Computed values

compound, case, theory, remark, result
α-cristobalite SiO2(101) with 4.9 single silanols per nm², "C atom (in C9H21O3Ti; bonded to H, O and 2 C; one of 3 alike) of the adsorbed product of the step O-SiMe3* + Ti(OiPr)4 → O-Ti(OiPr)3* + SiMe3(OiPr) (earlier: SiMe3(NMe2) binds at O-H and loses NMe2 as HNMe2), coverage 0.61 per nm²", PBEsol ΔSCF on r2SCAN+rVV10 geometries, not checked against measurements; the product may have lower forms, "core-level C 1s binding-energy shift (relative to C bonded to H, O and 2 C in gaseous Ti(OiPr)4) 0.36 eV"
bare Cu(111), "C atom (bonded to H, N and 2 C; one of 2 alike) of intact adsorbed (di-sec-butylamino)silane, coverage 1.14 per nm²", r2SCAN ΔSCF on r2SCAN+rVV10 geometries, not checked against measurements; the hole is probably overscreened in this small cell, "core-level C 1s binding-energy shift (relative to C bonded to H, N and 2 C in gaseous SiH3(NsBu2), after adding the adsorbate-free surface's work function) -0.63 eV; final-state (screening) part of the C 1s shift (relative to C bonded to H, N and 2 C in gaseous SiH3(NsBu2), after adding the adsorbate-free surface's work function) -1.81 eV"
"chlorinated rutile TiO2(110), with 2.6 terminal Cl and 2.6 bridging Cl per nm²", "C atom (bonded to 3 H and C) of intact adsorbed EtSH, coverage 0.87 per nm²", HSE06 ΔSCF on r2SCAN+rVV10 geometries, not checked against measurements, C 1s CLS (reference: C bonded to 3 H and C in gas-phase C2H5SH) -0.18 eV
hydroxylated monoclinic HfO2(001) surface (7.6 bridging OH/nm²), "C atom (in C12H29N3Ta; bonded to N and 3 C) of the adsorbed product of the step O-H* + Ta(NtBu)(NEt2)3 → O-Ta(NtBu)(NEt2)2* + HNEt2, coverage 0.95 per nm²", HSE06 ΔSCF on r2SCAN+rVV10 geometries, not checked against measurements; the product may have lower forms, core-level C 1s binding-energy shift (relative to C bonded to N and 3 C in gaseous Ta(NtBu)(NEt2)3) -0.19 eV